First-principles data

HSE06 ΔSCF on r²SCAN+rVV10 geometries predicts that a C atom (bonded to 3 H and C; 0.5 Å above the adsorbate-free surface's top heavy atom) of intact adsorbed AlEt3 on amorphous HfO2 with 6.7 F per nm² (coverage 0.84 per nm²) (remark: not checked against measurements; one small patch, and a learned potential made the glass; the surface is metastable, as it has a lower form) has a C 1s binding energy shift relative to C bonded to 3 H and C in gas-phase AlEt3 of -0.95 eV.
HSE06 ΔSCF on r²SCAN+rVV10 geometries predicts that a C atom (in C2H6GaO3; bonded to 3 H and O) of the adsorbed product of the step O-GaMe2* + O3 → O-GaMe(OOOMe)* (earlier: GaMe3 binds at O-H and loses Me as CH4) on (101)-oriented α-cristobalite SiO₂ with a single-silanol surface concentration of 4.9 × 10¹⁴ cm⁻² (coverage 0.61 per nm²) (remark: not checked against measurements; the product may have lower forms) has a C 1s CLS (ref.: C bonded to 3 H and Ga in GaMe3 gas) of 1.98 eV.
PBEsol ΔSCF on r²SCAN+rVV10 geometries gives a C atom (bonded to H and 2 C; one of 3 alike) of intact adsorbed Pt(MeCp)Me3 on bare TiN(100) (coverage 0.86 per nm²) (remark: not checked against measurements; partly dissociated, with a bond stretched by over 18%) a core-level C 1s binding-energy shift (relative to C bonded to H, 2 C and Pt in gaseous Pt(MeCp)Me3, a mean over 3 such atoms, after adding the adsorbate-free surface's work function) of -2.82 eV.
PBEsol ΔSCF on r²SCAN+rVV10 geometries gives a C atom (in CH2AlCl; bonded to 2 H and Al, and to C of the surface) of reacted AlMe2Cl (split into CH2AlCl (on C), CH3 (on C) and H (on C)) on (2×1)-reconstructed bare diamond(100) surface with unbuckled dimers (coverage 0.99 per nm²) (remark: not checked against measurements; other products may be lower) a C 1s XPS chemical shift vs. gas-phase Al(CH3)2Cl (its C bonded to 3 H and Al) of -0.61 eV.